CF4 adsorbed on α-cristobalite SiO2(101) with 4.9 Si-CH3 per nm², coverage 0.61 per nm², intact / HSE06-D3//r²SCAN+rVV10 (remark: not checked against measurements) / adsorption energy (negative if bound): -0.11 eV
InGaZnO4 (IGZO) (#10), vacancy–nitrogen defect pair (VO–NO), ordered cation distribution, stable (not metastable) configuration for each charge state / DFT (r2SCAN) (remark: the pair may not be bound; not checked against measurements) / relaxation volume (charge +2, Fermi level at the valence band top): 6.4 Å³ / relaxation volume (charge +2, Fermi level at the conduction band bottom): 12.7 Å³